DFT results

Formula & Symmetry & Case & Method & Remark & Result \\
\hline
GaAlNP (11-20) surface & #156 & 8.7 Å film & LDA & - & electron affinity 4.43 eV \\
CrB4 & Immm & (110) surface, 9.7 Å film & PBE & doubtful & work function 5.25 eV \\